Calculations on the reaction [C6H6O3P]* + Ru(tmm)(CO)3 → [C6H6O3P]Ru(tmm)(CO)2* + CO (Ru(tmm)(CO)3 = tricarbonyl(trimethylenemethane)ruthenium) at a full inhibitor layer of phenylphosphonic acid (bound by PhPO3H2 → PC6H6O3* + ½ H2; 4.5 per nm²), less one molecule per cell, on clean TiN(100) (at a gas pressure of 10 Pa, in a 1.78 nm² simulation cell) with transition-state theory on rev-vdW-DF2//r2SCAN+rVV10 (remark: not checked against measurements; a higher saddle may lie on the way; with estimated vibrations) yield a log10 of the net rate per site in s⁻¹, ignoring competing reactions (150 °C) of -33.6, a log10 of the net rate per site in s⁻¹, ignoring competing reactions (250 °C) of -27.6 and a log10 of the net rate per site in s⁻¹, ignoring competing reactions (350 °C) of -23.6.
With transition-state theory on r2SCAN+rVV10, we obtain for the reaction OH* + PhPO3H2 → C6H6O3P* + H2O (PhPO3H2 = phenylphosphonic acid) on methyl-terminated amorphous SiO2 with residual OH (2.8 Si-CH3 and 1.4 OH per nm²), a model of SiOCH (at a gas pressure of 10 Pa, in a 1.45 nm² simulation cell) (remark: this method missed its lab check on sticking probabilities; a higher saddle may lie on the way; one patch of a glass that a learned potential made; the slab may have a lower form) a log10 of the net rate per site in s⁻¹, ignoring competing reactions (150 °C) of 0.9, a log10 of the net rate per site in s⁻¹, ignoring competing reactions (250 °C) of 1.0, a log10 of the net rate per site in s⁻¹, ignoring competing reactions (350 °C) of 0.4 and a log10 of the net rate per site in s⁻¹, ignoring competing reactions (450 °C) of 0.0.
Calculations on the reaction MoF6 → MoF5* + F* at a full inhibitor layer of (dimethylamino)trimethylsilane (bound by SiMe3(NMe2) + H* → SiC3H9* + C2H7N; 2.7 per nm²) on amorphous Al2O3 film surface with an areal OH density of 7.2/nm² (at a gas pressure of 10 Pa, in a 1.11 nm² simulation cell) with transition-state theory on HSE06-D3(BJ)//r2SCAN+rVV10 (remark: not checked against measurements; one patch of a glass that a learned potential made; the slab has a lower form; with estimated vibrations) yield a log10 of the net rate per site in s⁻¹, ignoring competing reactions (250 °C) of -20.1 and a log10 of the net rate per site in s⁻¹, ignoring competing reactions (400 °C) of -16.0.
With transition-state theory on rev-vdW-DF2//r2SCAN+rVV10, we obtain for the reaction O-[C3H9Si]* + HfCl4 → O-HfCl3* + [C3H9Si]Cl at a full inhibitor layer of (dimethylamino)trimethylsilane (bound by SiMe3(NMe2) + H* → SiC3H9* + C2H7N; 3.1 per nm²) on hydroxylated (-111) surface of monoclinic HfO2 with terminal and bridging OH coverages of 2.3 and 2.3 nm⁻², respectively (at a gas pressure of 10 Pa, in a 1.31 nm² simulation cell) (remark: not checked against measurements; a higher saddle may lie on the way; with estimated vibrations) a log10 of the net rate per site in s⁻¹, ignoring competing reactions (150 °C) of -30.3, a log10 of the net rate per site in s⁻¹, ignoring competing reactions (250 °C) of -24.8 and a log10 of the net rate per site in s⁻¹, ignoring competing reactions (350 °C) of -21.1.
With transition-state theory on rev-vdW-DF2//r2SCAN+rVV10, we obtain for the reaction MoO2Cl2 → MoO2Cl* + Cl* at a full inhibitor layer of benzoic acid (bound by PhCOOH → C7H5O2* + ½ H2; 2.0 per nm²), less one molecule per cell, on Mo (110), bare (at a gas pressure of 10 Pa, in a 1.54 nm² simulation cell) (remark: not checked against measurements; the product can fall back, so it assumes a further step that takes 1 s; with estimated vibrations) a log10 of the net rate per site in s⁻¹, ignoring competing reactions (250 °C) of 0.2, a log10 of the net rate per site in s⁻¹, ignoring competing reactions (400 °C) of 0.2 and a log10 of the net rate per site in s⁻¹, ignoring competing reactions (550 °C) of 0.2.
With transition-state theory on optB88-vdW//r2SCAN+rVV10, we obtain for the reaction Ru(acac)2(CO)2 → C12H13O6Ru* + H* (by C-H scission; Ru(acac)2(CO)2 = bis(acetylacetonato)dicarbonylruthenium) on Cu (111), bare (at a gas pressure of 10 Pa, in a 1.48 nm² simulation cell) (remark: r2SCAN+rVV10 missed its lab check on sticking probabilities; assumes that the H is carried off; the adsorbed molecule has a nearly broken bond; with estimated vibrations) a log10 of the net rate per site in s⁻¹, ignoring competing reactions (150 °C) of -7.0, a log10 of the net rate per site in s⁻¹, ignoring competing reactions (250 °C) of -4.7, a log10 of the net rate per site in s⁻¹, ignoring competing reactions (350 °C) of -4.2 and a log10 of the net rate per site in s⁻¹, ignoring competing reactions (450 °C) of -3.9.
With transition-state theory on r2SCAN+rVV10, we obtain for the reaction N-H* + HfCl4 → N-HfCl3* + HCl at a full inhibitor layer of (3-aminopropyl)triethoxysilane (bound by APTES → SiC9H22NO3* + H*; 1.7 per nm²) on NH2/NH-terminated amorphous Si3N4 (4.3 NH2/nm², 4.3 NH/nm²) (at a gas pressure of 10 Pa, in a 1.16 nm² simulation cell) (remark: not checked against measurements; its edge-sharing tetrahedra may be unusually reactive; one patch of a glass that a learned potential made; other bonds change too; the reference layer relaxed to a lower form; the slab has a lower form; with estimated vibrations) a log10 of the net rate per site in s⁻¹, ignoring competing reactions (150 °C) of -5.7, a log10 of the net rate per site in s⁻¹, ignoring competing reactions (250 °C) of -1.8 and a log10 of the net rate per site in s⁻¹, ignoring competing reactions (350 °C) of 0.8.
With transition-state theory on r2SCAN+rVV10, we obtain for the reaction MoO2Cl2 → MoOCl2* + O* at a full inhibitor layer of butanethiol (bound by BuSH → C4H9S* + ½ H2; 6.5 per nm²) on clean NiAl(110) (at a gas pressure of 10 Pa, in a 0.92 nm² simulation cell) (remark: not checked against measurements; from a constrained structure, not a true saddle; includes a rearrangement of the surface; the inhibitors move aside, over an unknown barrier; the product can fall back, so it assumes a further step that takes 1 s; the top may be a constrained point on the way into the layer; with estimated vibrations) a log10 of the net rate per site in s⁻¹, ignoring competing reactions (250 °C) of -10.4, a log10 of the net rate per site in s⁻¹, ignoring competing reactions (400 °C) of -10.7 and a log10 of the net rate per site in s⁻¹, ignoring competing reactions (550 °C) of -11.2.
With transition-state theory on rev-vdW-DF2//r2SCAN+rVV10, we obtain for the reaction Ru(CO)3(chd·H)* + H2 → Ru(CO)2(chd·H)(H2)* + CO on amorphous TiO2 with 4.1 OH per nm², carrying the product of O-H* + Ru(chd)(CO)3 → O-Ru(CO)3(chd·H)* (1.46 nm² cell, gas at 10 Pa) (remark: not checked against measurements; a lower path may exist; one patch of a glass that a learned potential made; the ligand could probably leave far faster unaided; with estimated vibrations) a log10 of the net rate per site in s⁻¹, ignoring competing reactions (150 °C) of -14.3, a log10 of the net rate per site in s⁻¹, ignoring competing reactions (250 °C) of -10.9, a log10 of the net rate per site in s⁻¹, ignoring competing reactions (350 °C) of -8.7 and a log10 of the net rate per site in s⁻¹, ignoring competing reactions (450 °C) of -7.0.
With transition-state theory on rev-vdW-DF2//r2SCAN+rVV10, we obtain for the reaction [C6H6N]* + WOCl4 → Cl* + [C6H6N]WOCl3* at a full inhibitor layer of aniline (bound by aniline → C6H6N* + ½ H2; 2.7 per nm²) on W (110), bare (at a gas pressure of 10 Pa, in a 1.48 nm² simulation cell) (remark: not checked against measurements; each molecule is taken to wait as the bound ion; the adsorbed precursor is ionized, so this holds only at about one per cell; the product can fall back, so it assumes a further step that takes 1 s; with estimated vibrations) a log10 of the net rate per site in s⁻¹, ignoring competing reactions (250 °C) of -4.6, a log10 of the net rate per site in s⁻¹, ignoring competing reactions (400 °C) of -5.3 and a log10 of the net rate per site in s⁻¹, ignoring competing reactions (550 °C) of -6.8.
Calculations on the reaction [C3H5O]* + Ru(tmm)(CO)3 → [C3H5O]Ru(tmm)(CO)2* + CO (Ru(tmm)(CO)3 = tricarbonyl(trimethylenemethane)ruthenium) at a full inhibitor layer of acetone (bound by acetone → C3H5O* + ½ H2; 4.4 per nm²) on Ru (0001), bare (at a gas pressure of 10 Pa, in a 1.57 nm² simulation cell) with transition-state theory on r2SCAN+rVV10 (remark: not checked against measurements; from a constrained structure, not a true saddle; the final products' energy is unknown; with estimated vibrations) yield a log10 of the net rate per site in s⁻¹, ignoring competing reactions (150 °C) of -21.6, a log10 of the net rate per site in s⁻¹, ignoring competing reactions (250 °C) of -17.7 and a log10 of the net rate per site in s⁻¹, ignoring competing reactions (350 °C) of -15.0.
With transition-state theory on optB88-vdW//r2SCAN+rVV10, we obtain for the reaction O-H* + Ru(EtCp)2 → O-Ru(EtCp)* + EtCpH (Ru(EtCp)2 = bis(ethylcyclopentadienyl)ruthenium) at a full inhibitor layer of pyridine (bound by pyridine → pyridine*; 1.9 per nm²) on disordered RuO2 layer on Ru(0001), with 3.8 OH per nm² (a model of ruthenium's native oxide) (at a gas pressure of 10 Pa, in a 1.57 nm² simulation cell) (remark: not checked against measurements; an unconfirmed saddle; its electronic state is in doubt; one patch of a glass that a learned potential made; the reference layer relaxed to a lower form; the separated products may be too high; with estimated vibrations) a log10 of the net rate per site in s⁻¹, ignoring competing reactions (150 °C) of -7.5, a log10 of the net rate per site in s⁻¹, ignoring competing reactions (250 °C) of -5.5 and a log10 of the net rate per site in s⁻¹, ignoring competing reactions (350 °C) of -4.8.
With transition-state theory on optB88-vdW//r2SCAN+rVV10, we obtain for the reaction Si-H* + Ru(EtCp)2 → Si-Ru(EtCp)* + EtCpH (Ru(EtCp)2 = bis(ethylcyclopentadienyl)ruthenium) at a full inhibitor layer of butanethiol (bound by BuSH + NH2* → C4H9S* + NH3; 3.4 per nm²) on NH2- and H-passivated Si(100)-(2×1) with one of each on every dimer and the NH2 groups lined up on a single side of the row (at a gas pressure of 10 Pa, in a 1.18 nm² simulation cell) (remark: not checked against measurements; with estimated vibrations) a log10 of the net rate per site in s⁻¹, ignoring competing reactions (150 °C) of -21.6, a log10 of the net rate per site in s⁻¹, ignoring competing reactions (250 °C) of -18.1 and a log10 of the net rate per site in s⁻¹, ignoring competing reactions (350 °C) of -15.7.
Calculations on the reaction Ru(acac)3 → Ru(acac)2* + acac* (Ru(acac)3 = tris(acetylacetonato)ruthenium) on distorted cubic TaN(100), bare (at a gas pressure of 10 Pa, in a 1.54 nm² simulation cell) with transition-state theory on rev-vdW-DF2//r2SCAN+rVV10 (remark: this method missed its lab check on sticking probabilities; a structure isn't fully relaxed; crowded by its periodic images; from a constrained structure, not a true saddle; its electronic state is in doubt; the adsorbed molecule has a nearly broken bond; the ideal slab's distortion is peculiar to this cell; with estimated vibrations) yield a log10 of the net rate per site in s⁻¹, ignoring competing reactions (150 °C) of 4.1, a log10 of the net rate per site in s⁻¹, ignoring competing reactions (250 °C) of 4.1, a log10 of the net rate per site in s⁻¹, ignoring competing reactions (350 °C) of 4.0 and a log10 of the net rate per site in s⁻¹, ignoring competing reactions (450 °C) of 4.0.
Calculations on the reaction [C4H9O3P]H* + Hf(NMe2)4 → [C4H9O3P]Hf(NMe2)3* + HNMe2 (Hf(NMe2)4 = tetrakis(dimethylamido)hafnium) at a full inhibitor layer of butylphosphonic acid (bound by BuPO3H2 → PC4H10O3* + H*; 2.8 per nm²) on Co native oxide surface model: wurtzite CoO(0001), 5.7 OH/nm², all bridging (at a gas pressure of 10 Pa, in a 1.40 nm² simulation cell) with transition-state theory on r2SCAN+rVV10 (remark: not checked against measurements; a chelated product may be lower; a surface atom is drawn up, over an unknown barrier; an upper limit; with estimated vibrations) yield a log10 of the net rate per site in s⁻¹, ignoring competing reactions (150 °C) of 4.1, a log10 of the net rate per site in s⁻¹, ignoring competing reactions (250 °C) of 4.1 and a log10 of the net rate per site in s⁻¹, ignoring competing reactions (350 °C) of 4.0.
Calculations on the reaction Ge-H* + MoCl5 → Ge-MoCl4* + HCl at a full inhibitor layer of (dimethylamino)trimethylsilane (bound by SiMe3(NMe2) + H* → SiC3H9* + C2H7N; 3.3 per nm²), less one molecule per cell, on Si0.5Ge0.5(100) surface with each dimer's Si bearing OH and its Ge bearing H, on alternate sides of the dimer row (at a gas pressure of 10 Pa, in a 1.22 nm² simulation cell) with transition-state theory on rev-vdW-DF2//r2SCAN+rVV10 (remark: not checked against measurements; an electron may have moved between the precursor and the surface; from a constrained structure, not a true saddle; one random arrangement of the alloy; with estimated vibrations) yield a log10 of the net rate per site in s⁻¹, ignoring competing reactions (250 °C) of -8.6, a log10 of the net rate per site in s⁻¹, ignoring competing reactions (400 °C) of -6.7 and a log10 of the net rate per site in s⁻¹, ignoring competing reactions (550 °C) of -5.5.
With transition-state theory on rev-vdW-DF2//r2SCAN+rVV10, we obtain for the reaction Ru(tmm)(CO)3 → C7H5O3Ru* + H* (by C-H scission; Ru(tmm)(CO)3 = tricarbonyl(trimethylenemethane)ruthenium) on 1 ML H(fcc)/Co(0001) (at a gas pressure of 10 Pa, in a 0.84 nm² simulation cell) (remark: this method missed its lab check on sticking probabilities; another reaction may be faster; assumes that the H is carried off; with estimated vibrations) a log10 of the net rate per site in s⁻¹, ignoring competing reactions (150 °C) of -24.0, a log10 of the net rate per site in s⁻¹, ignoring competing reactions (250 °C) of -19.7, a log10 of the net rate per site in s⁻¹, ignoring competing reactions (350 °C) of -16.8 and a log10 of the net rate per site in s⁻¹, ignoring competing reactions (450 °C) of -14.7.